{"formula": "interstitial H near the interface of Hf0.5Zr0.5O2/SiO2 on Si(001)", "case": "1.4 Å into the amorphous Hf0.5Zr0.5O2 from interface 3, the second interface of SiO2 with Hf0.5Zr0.5O2, bonded to 1 O at charge +1, bonded to 2 Hf + 1 Zr at charge -1", "xc": "HSE06", "remark": "one site in one model; includes a wider rearrangement of the stack; its depth differs with its charge; this method missed its lab check", "(+1/-1) charge transition level above the Si VBM [eV]": 0.58, "thermodynamic transition level (+1/-1), energy below the conduction band minimum of Si [eV]": 0.54, "(+1/-1) charge transition level above the VBM of amorphous Hf0.5Zr0.5O2 [eV]": 3.85, "Ec − E(+1/-1), amorphous Hf0.5Zr0.5O2 [eV]": 1.46, "(+1/-1) charge transition level above the VBM of amorphous SiO2 [eV]": 4.44, "Ec − E(+1/-1), amorphous SiO2 [eV]": 3.03}
{"formula": "interstitial H atom near the interface of a SiO2 layer on Si(110)", "case": "7.7 Å on the Si side of interface 1, coordinated by 2 Si at charge +1 and by 1 Si at charge -1", "xc": "HSE06", "remark": "one site in one model; this method missed its lab check", "(+1/-1) charge transition level above the Si VBM [eV]": 0.79, "thermodynamic transition level (+1/-1), energy below the conduction band minimum of Si [eV]": 0.34, "(+1/-1) charge transition level above the VBM of amorphous SiO2 [eV]": 4.34, "Ec − E(+1/-1), amorphous SiO2 [eV]": 3.13}
{"formula": "vacant O site with F introduced at the defect near the boundary between HfO2 and (001)-oriented Si", "case": "0.3 Å into the amorphous HfO2 from interface 1, the upper (001) face of Si against HfO2", "xc": "r2SCAN", "remark": "one site in one model; a metastable level in HSE06; the same calculation in HSE06 missed its lab check", "(0/-1) charge transition level above the Si VBM [eV]": 0.51}
{"formula": "N vacancy with added 2 F near the interface of Si3N4 on Si(001)", "case": "distance from interface 1 into the Si: 0.1 Å", "xc": "r2SCAN", "remark": "one site in one model; one charge is only metastable; the same calculation in HSE06 missed its lab check", "(0/-1) charge transition level above the Si VBM [eV]": 1.03}
{"formula": "interstitial H near the interface of HfO2/SiO2 on Si(110)", "case": "0.1 Å into the amorphous SiO2 from interface 3, the second interface of SiO2 with HfO2, bonded to 1 O at charge +1, bonded to 2 Hf at charge -1", "xc": "HISS", "remark": "one site in one model; the same calculation in HSE06 missed its lab check", "(+1/-1) charge transition level above the Si VBM [eV]": 1.32}
{"formula": "near-interface N vacancy in Si4O5N2/Si(001)", "case": "a-Si4O5N2 side, 1.0 Å from interface 2, site with 3 Si nearest neighbors", "xc": "HISS", "remark": "one site in one model; one charge is only metastable; the defect moves or rebonds away from this site; the same calculation in HSE06 missed its lab check", "(0/-1) charge transition level above the Si VBM [eV]": 1.59}
{"formula": "interstitial H atom near the interface of an Al2O3 layer on Si(001)", "case": "7.9 Å into the Si from interface 2, the lower (001) face of Si against Al2O3, bonded to 2 Si at charge +1, bonded to 1 Si at charge -1", "xc": "HSE06", "remark": "one site in one model; a metastable level; this method missed its lab check", "(+1/0) charge transition level above the Si VBM [eV]": 0.82, "thermodynamic transition level (+1/0), energy below the conduction band minimum of Si [eV]": 0.31, "(+1/0) charge transition level above the VBM of amorphous Al2O3 [eV]": 4.22, "Ec − E(+1/0), amorphous Al2O3 [eV]": 1.22, "(0/-1) charge transition level above the Si VBM [eV]": 0.72, "thermodynamic transition level (0/-1), energy below the conduction band minimum of Si [eV]": 0.41}